Computed values

unsupported (001) nanosheet comprising 6 cationic layers of m-Hf0.5Zr0.5O2 (P21/c), alternating Hf and Zr planes, 3 H2O adsorbed per 27 Å² cell on each surface / HSE06 on r²SCAN+rVV10 geometries (remark: this method missed its lab check; some molecules are loosely bound and turn easily; sensitive to the arrangement of H; the k-mesh can miss a band edge) / ionisation energy (from the bulk band edge, face with the higher vacuum level) 7.85 eV
freestanding HfO2 membrane with (001) faces and 4 cation layers, derived from the polar oIII polymorph (Pca2_1), polar c axis, 1 O²⁻ moved from the negative face to the positive face per 1×2 surface supercell of 52 Å² / one-shot HSE06 on r²SCAN+rVV10 orbitals and geometries (remark: this method missed its lab check; it may have no barrier to the lower form; only metastable; the k-mesh can miss a band edge) / ionisation energy (from the bulk band edge, polarization's positive face) 8.05 eV / ionisation energy (from the bulk band edge, polarization's negative face) 8.93 eV